Computed values

Within r²SCAN, initial state alone, orthorhombic AlMo<sub>2</sub>Nb (Ama2) (element: Al) is found to have a mean initial-state estimate of the Al 2p3/2 binding energy of 70.82 eV and a range of the initial-state estimates of Al 2p3/2 over the sites of 0.00 eV.